Simulation summary

a shorted capacitor of polar (Pca21) HfO2 (001) between W(110) electrodes, 8 cation planes thick, bcc W strained to fit the film, abrupt single-domain model, polarization counted from cubic fluorite, with 1/2 O added and 1/2 H added for each outermost cation at its top interface, polarized toward the top interface, at the interface that the polarization points toward | r2SCAN+rVV10 (remark: not checked against measurements) | areal number density of film Hf to electrode W contacts: 29.3 per nm² | shortest Hf(film)–W(electrode) distance: 2.90 Å | interatomic distance averaged over Hf(film)···W(electrode) contacts: 3.39 Å